Crystal & Space group & Case & Method & Remark & Energy of substitution [eV] \\
\hline
GaB5P6 & P1 & Ge substituting for B (site 3 of 5), 1 in 10 & r2SCAN+rVV10+SOC & doubtful: it includes the strain energy of another functional's geometry & 2.32 \\
orthorhombic Ga$_4$NPAs$_2$ & Pmm2, #25 & silicon substituting for phosphorus, 1 in 4 & HSE06 & - & 1.97 \\
rhombohedral Ga$_3$AlN$_3$P & R3m, #160 & carbon substituting for nitrogen, 1 in 12 & PBEsol & doubtful & 3.02 \\
tetragonal MgTiZn$_2$ & P4/mmm, #123 & mercury substituting for zinc, 1 in 16 & HSE06 & - & 0.07 \\